Calculated properties

Q: What does transition-state theory on optB88-vdW//r²SCAN+rVV10 (no better than guessing on published processes) give for the initial uptake of MoO2Cl2 with no inhibitor on amorphous MoO<sub>3</sub> surface (4.1 OH nm⁻²) representing the native oxide on Mo relative to the amorphous HfO<sub>2</sub> surface (6.7 OH nm⁻²) (precursor partial pressure 10 Pa) (remark: r2SCAN+rVV10 missed its lab check on sticking probabilities; first steps on ideal surfaces, not a film's selectivity; one patch of a glass that a learned potential made; the limits are for a further step that takes 1 s or no time; this approach missed its lab check on selectivity; uptake on oxidised Mo is rough)?
A: The lower end of the estimated range of log10 of the oxidised Mo versus HfO<sub>2</sub> uptake-rate ratio at 250 °C is -5.5, the lower end of the estimated range of log10 of the oxidised Mo versus HfO<sub>2</sub> uptake-rate ratio at 400 °C is -5.2, the lower end of the estimated range of log10 of the oxidised Mo versus HfO<sub>2</sub> uptake-rate ratio at 550 °C is -4.9, the upper limit of the common logarithm of the ratio of the uptake rate on oxidized molybdenum to that on HfO<sub>2</sub> at 250 °C is -1.3, the upper limit of the common logarithm of the ratio of the uptake rate on oxidized molybdenum to that on HfO<sub>2</sub> at 400 °C is -2.0 and the upper limit of the common logarithm of the ratio of the uptake rate on oxidized molybdenum to that on HfO<sub>2</sub> at 550 °C is -2.3.